Tl2PdF3Cl (Amm2); TASK; harmonic mean of the directional hole effective masses 1.167 m_0